crystal & space group & case & functional & remark & result \\
\hline
L11 NiCu & - & - & TM & doubtful & magnetic moment 0.03 μB/atom \\
hexagonal ordered SrAg$_4$Zn$_{0.5}$Hg$_{0.5}$ & #187 & - & PET-OMat-S (machine-learned potential) & - & formation energy -0.20 eV/atom \\
orthorhombic Y-Ni-Sn compound YNi$_4$Sn & #65 & - & PBEsol & without LO-TO splitting & highest zone-center phonon 319 cm-1 \\
tetragonal HfTaSi$_2$P$_2$ & #99 & - & PET-OMAD-S (machine-learned potential) & - & lowest optical phonon at the zone centre (negative if imaginary) 102.4 cm⁻¹ \\
rhombohedral ordered InP$_{0.6}$As$_{0.4}$ & #160 & - & PET-MAD-S 1.6 (machine-learned potential) & - & elastic constant C44 23.72 GPa; Poisson's ratio (Hill average) 0.307; Vickers hardness (empirical estimate) 4.101 GPa; longitudinal speed of sound in a polycrystal 4.385 km/s; transverse speed of sound in a polycrystal 2.316 km/s; elastic Debye temperature 257.6 K \\
rhombohedral Al-Sn compound Al$_6$Sn$_5$ & #167 & - & PBEsol & doubtful: the gap is so narrow that the bands may be inverted & electron effective mass 0.18 m_e \\
cubic Mg-Ir-Ag-Al compound MgIrAgAl & #216 & on the lattice of MgIrRhAl & rev-vdW-DF2 & - & density of states within about 0.2 eV of the Fermi level 0.327 states/eV per atom; mean Fermi velocity 8.884 10⁵ m/s \\
tetragonal sodium azide & #140 & - & PET-MAD-S 1.6 (machine-learned potential) & without LO-TO splitting & highest zone-center phonon 2123 cm-1 \\